Simulation summary

compound; symmetry; functional; result; lab value
Au1 C2 In1 Sc4; P-6m2; r²SCAN; "ρ × λ (worst axis) 207 ×10⁻¹⁶ Ω m²; transport spin polarization -8 %"; -
In9 Ir2 Sr1; P6/mmm; r²SCAN; N(EF) with SOC 0.18 per eV per atom; -
Pt7GaGe2Bi2; I4/mmm; r²SCAN; "volume-normalized absorption cross section of a small nanosphere in water (400–700 nm) 13 μm²/μm³; volume-normalized absorption cross section of a small nanosphere in water (700–1350 nm) 4.6 μm²/μm³"; -
A15 Ta3Pt; -; r²SCAN; theoretical Eg (with SOC) 0.00 eV; band gap = 0 eV (A15, a metal, no gap)